Calculated properties

transition-state theory on rev-vdW-DF2//r²SCAN+rVV10 (no better than guessing on published processes) gives the initial uptake of (1-ethyl-1,4-cyclohexadiene)(ethylbenzene)ruthenium after the inhibitor (dimethylamino)trimethylsilane (100 Pa; a layer with a one-molecule gap in each cell wherever it stays) on bare Ru(0001) versus amorphous SiO2 with 4.1 OH per nm² (precursor at 10 Pa) (remark: this method missed its lab check on sticking probabilities; first steps on ideal surfaces, not a film's selectivity; one patch of a glass that a learned potential made; the limits are for a further step that takes 1 s or no time; the reference surface relaxed to a lower form; the slab has a lower form; this approach missed its lab check on selectivity; uptake on Ru(0001) may be too high; uptake on SiO2 is rough) a lower limit of log_10[R$_{uptake}$(Ru(0001))/R$_{uptake}$(SiO$_{2}$)] at 150 °C of 8.9, a lower limit of log_10[R$_{uptake}$(Ru(0001))/R$_{uptake}$(SiO$_{2}$)] at 250 °C of 4.8, an upper limit of log10(R_Ru(0001)/R_SiO$_{2}$) for uptake at 150 °C of 22.3 and an upper limit of log10(R_Ru(0001)/R_SiO$_{2}$) for uptake at 250 °C of 21.9.